First-principles data

r2SCAN+rVV10 shifted to the HSE06 gap gives C24H16O4 in C2 a refractive index at 589 nm (along b) of 1.65, a refractive index at 589 nm (at 44° from a) of 1.99 and a refractive index at 589 nm (at 34° from c) of 2.18.
r2SCAN+rVV10 shifted to the HSE06 gap gives C8H8Cl2CoN2S2 in C2/c a refractive index at 589 nm (at 26° from c) of 1.72, a refractive index at 589 nm (along b) of 1.98 and a refractive index at 589 nm (at 39° from a) of 2.30.
r2SCAN shifted to the HSE06 gap predicts that HfY2O5 in Pnma has a refractive index at 589 nm (along a) of 1.95, a refractive index at 589 nm (along b) of 1.95 and a refractive index at 589 nm (along c) of 1.96.
r2SCAN shifted to the HSE06 gap with spin–orbit coupling gives Ca(OH)At in C2/m a refractive index at 589 nm (at 10° from c) of 2.06, a refractive index at 589 nm (along b) of 2.09 and a refractive index at 589 nm (at 29° from a) of 2.11.
r2SCAN+rVV10 shifted to the HSE06 gap gives Dy3TbLi4Te8 in R-3m a refractive index at 589 nm (across c) of 3.27 and a refractive index at 589 nm (along c) of 3.00.
r2SCAN+rVV10 shifted to the HSE06 gap predicts that C12H4B2Br2Cl4 in C2/c has a refractive index at 589 nm (along b) of 1.87, a refractive index at 589 nm (at 21° from c) of 2.23 and a refractive index at 589 nm (at 34° from a) of 2.32.
r2SCAN+rVV10 shifted to the HSE06 gap predicts that AcLaNa2S4 in P2/m has a refractive index at 589 nm (perpendicular to the bc plane) of 2.22, a refractive index at 589 nm (along b) of 2.34 and a refractive index at 589 nm (along c) of 2.34.
r2SCAN shifted to the HSE06 gap gives ZrAcSbO6 in P-31c a refractive index at 589 nm (across c) of 1.94 and a refractive index at 589 nm (along c) of 1.88.